{"compound": "WC", "space_group": "P6̄m2", "system": "unsupported 0.71-nm-thick nanosheet with (0001) faces, made, 5 atomic layers thick, W-terminated top and bottom, top side covered with 6.8 ordered F adatoms per nm²", "method": "r²SCAN", "remark": "not checked against measurements", "adsorption energy per F atom (against ½ F2, negative if bound, without zero-point energy) [eV]": -3.96}
{"compound": "CoSi", "space_group": "P2₁3", "system": "unsupported 1.75-nm-thick nanosheet with (100) faces, made, film of 32 atomic layers, two mixed Co/Si surfaces cut 0.87 Å above the underlying Co/Si layer, top surface covered with an ordered fluorine adlayer of 5.2 atoms nm⁻²", "method": "r²SCAN", "remark": "not checked against measurements; magnetic here, unlike the bulk, perhaps spuriously", "adsorption energy per F atom (against ½ F2, negative if bound, without zero-point energy) [eV]": -3.91}